## Si(111), with one F on each top Si atom, etch step F2(g) → F (on a further Si) + F (on its neighbour Si and a further Si), with the surface's Si-Si parted (the first reaction of F2 near the Si-Si back bond of (*Si)2SiF2; once the site has reacted with 1 F2), 1.15 nm² cell
RPBE//r²SCAN+rVV10 results
remark: not checked against measurements; an adsorbed atom starts beneath the surface
adsorption energy before reaction (negative if bound): 0.09 eV
ΔE_rxn (separated reactants → product): -4.53 eV

## a-SiO₂, surface OH number density = 4.1 per nm², etch step (*O)3SiF + H2O(g) → (*O)2SiF(OH) + *OH (H2O breaking the Si-O back bond), four-coordinate silicon site, initial bond distances 1.58 Å to fluorine and 1.60, 1.61 and 1.64 Å to oxygen, 1.45 nm² cell
rev-vdW-DF2//r²SCAN+rVV10 results
remark: not checked against measurements; one patch of a glass that a learned potential made; one site of one small amorphous model; the reference surface relaxed to a lower form; the surface is metastable, as it has a lower form
adsorption energy before reaction (negative if bound): -0.64 eV
ΔE_rxn (separated reactants → product): -1.39 eV
minimum ΔE_rxn over the sites sampled (separated reactants → product): -1.45 eV